With r2SCAN, we obtain for LiGeBO4 (I-4) a max. phonon frequency of 1095 cm-1, a highest zone-center longitudinal optical phonon frequency of 1095 cm-1, a mean vibrational frequency of 530 cm-1, a Debye temperature from the mean lattice vibrational frequency of 1017 K, a maximum phonon gap width Δω<sub>max</sub> of 128 cm-1 and a vibrational energy at 0 K of 98.5 meV/atom. With r2SCAN, we obtain for NaTlF<sub>4</sub> (P3<sub>1</sub>21) a max. phonon frequency of 467 cm-1, a highest zone-center longitudinal optical phonon frequency of 467 cm-1, a mean vibrational frequency of 226 cm-1, a Debye temperature from the mean lattice vibrational frequency of 433 K, a maximum phonon gap width Δω<sub>max</sub> of 0 cm-1 and a vibrational energy at 0 K of 42.0 meV/atom.